Task: estimate the GGA-PBE result for HfSnO₄ [No. 115].
Answer: formation energy -2.5 eV/atom